{"formula": "monoclinic HfO2(010) sandwiched between W(110) electrodes", "case": "interstitial O (2.5 Å into the electrode from the electrode's outer plane; nearest its centre are O at 0.0 Å, W at 1.9 Å and W at 1.9 Å) in a stack", "xc": "PBEsol on r²SCAN geometries", "remark": "atoms' shifts narrowly missed their lab check; one small model of the interface", "initial-state ΔBE(W 4f) due to the defect (avg. of 2 atoms, 1.9 Å from defect center) [eV]": 0.07, "initial-state W 4f BE with the defect minus that without it, for one atom 2.0 Å from the defect center [eV]": 0.29, "initial-state W 4f BE with the defect minus that without it, for one atom 2.2 Å from the defect center [eV]": 0.39, "initial-state W 4f BE with the defect minus that without it, for one atom 2.3 Å from the defect center [eV]": 0.34, "initial-state W 4f BE with the defect minus that without it, for one atom 3.0 Å from the defect center [eV]": -0.09, "initial-state ΔBE(W 4f) due to the defect (avg. of 2 atoms, 3.3 Å from defect center) [eV]": 0.00}